Simulation summary

## cubic strontium dichloride, +2% biaxial strain parallel to (001)
r2SCAN+D3(BJ)-ATM results
lowest optical phonon frequency at Γ (imaginary shown as negative): 132.7 1/cm
ε_∞ (isotropic average): 2.746
orientationally averaged refractive index in the long-wavelength limit: 1.657
birefringence (n_e − n_o): -0.005
experiment: unstrained SrCl2 (Fm-3m): refractive index 1.6; unstrained SrCl2 (fluorite, Fm-3m): electronic permittivity 2.7 (80 K)

## ordered In0.5Al0.5Sb (P-4m2), uniaxial [100] strain of -0.5%
PET-MAD-S 1.6 (machine-learned potential) results
lowest optical phonon frequency at Γ (imaginary shown as negative): 48.19 1/cm

## ordered HgS0.5Se0.5 (P3m1), biaxially strained by -3% in the (0001) plane, cell otherwise fixed
Stillinger-Weber (force field) results
lowest optical phonon frequency at Γ (imaginary shown as negative): 49.64 1/cm

## B2 RuAl (Pm-3m), +3% biaxial strain in the (001) plane
DFT-PBEsol results
lowest optical phonon frequency at Γ (imaginary shown as negative): 294.3 1/cm

## Ga2AlP3 (P3m1), +1% biaxial strain parallel to (0001)
DFT-PBEsol results
lowest optical phonon frequency at Γ (imaginary shown as negative): 74.58 1/cm

## PbSnS2 (Pmm2)
MACE-MPA-0 (machine-learned potential) results
lowest optical phonon frequency at Γ (imaginary shown as negative): -89.95 1/cm

## BeZnS2 (R3m), +3% biaxial strain parallel to (0001)
DFT-r2SCAN results
lowest optical phonon frequency at Γ (imaginary shown as negative): 116.1 1/cm
ε_∞ (isotropic average): 5.145
orientationally averaged refractive index in the long-wavelength limit: 2.268
birefringence (n_e − n_o): -0.015

## La2ScInO6 (Fm-3m)
SevenNet-l3i5 (machine-learned potential) results
lowest optical phonon frequency at Γ (imaginary shown as negative): -272.6 1/cm